PET-OMat-S (machine-learned potential) gives LiNbO3-type GaFeO3 (space group R3c, #161) (remark: not the ground state; doubtful: the cell and its end members may not have kept one structure) an energy of mixing from Fe2O3 and Ga2O3 in the R-3c structure of -0.081 meV/atom.